Simulation summary

| Crystal | System | Theory | Remark | Activation barrier (from the adsorbed state) [eV] | Transition-state energy (relative to the separated reactants) [eV] | Reverse barrier (from the adsorbed products) [eV] |
|---|---|---|---|---|---|---|
| Si(100)-(2×1), with one H on each dimer atom | reaction Si-H* + Hf(MeCp)2Me(OMe) → Si-Hf(MeCp)2(OMe)* + CH4 (ligand exchange on a hydrogen-ended surface), 1.18 nm² cell | r²SCAN+rVV10 | not checked against measurements | 1.32 | 0.69 | 1.28 |